dizirconium silicide (space group I4/mcm), Ge substituting for Si, sublattice concentration 1/8 | PBEsol | substitution energy: 0.1 eV
sulvanite-type Cu3TaS4 (space group P-43m), Zn substituting for Cu, 16.7% Zn | PBEsol | lattice constant a: 5.462 Å | change in volume per atom: 0.771 %
(112̄0) 2H-aluminum monophosphide surface, film thickness 11.7 Å | PBEsol+D3(BJ) (remark: doubtful: it includes the strain energy of another functional's geometry) | surface energy: 1.2 J/m2
GeHf₂O₈Sn (space group Immm) | r2SCAN (remark: doubtful: it includes the strain energy of another functional's geometry) | energy of formation: -2.8 eV/atom
CN₂Ti₃ (space group Immm) | r2SCAN (remark: doubtful: it includes the strain energy of another functional's geometry) | energy of mixing from TiN and TiC in the Fm-3m structure: -34.95 meV/atom
GaP (space group R-3m), (0001) surface, 12.6 Å film | PBE | computed band gap: 0.0 eV; vs lab value: bulk GaP (zincblende, F-43m): band gap = 2.3 eV (300 K)
LaYGeI2 (space group P2/m) | PBE+D3(BJ) | density: 5.402 g/cm³ | mean distance to the nearest neighbour: 3.042 Å | lattice constant a: 7.479 Å | lattice constant b: 4.319 Å | lattice constant c: 10.85 Å | β of the conventional cell: 103.4 °
BaMnO3 (space group Pm-3m), neutral O interstitial, 40-atom cell, from the pure elements | PBEsol | defect formation energy: 2.1 eV